An In atom (bonded to 5 O and 1 H; to 6 O without the defect; 2.34 Å from the defect) at an O vacancy holding one H (charge +1; as H on metal; the missing O was bonded to 1 In, 2 Ga and 1 Zn; nearest metals Ga at 1.9 Å, Ga at 2.2 Å, In at 2.3 Å, Zn at 2.5 Å and Ga at 3.0 Å) in a-InGaZnO4 at a low density of 4.75 g/cm³ was studied in r²SCAN (remark: not checked against measurements; a learned potential made the glass; without the cell's charged background, about 0.2 eV higher per unit of positive charge; with the core hole its sign may differ), where its In 1s binding energy shift without final-state effects, relative to the In average in the defect-free film equals 0.30 eV and its initial-state In 1s core-level binding energy shift relative to the same atom in the defect-free structure equals 0.57 eV.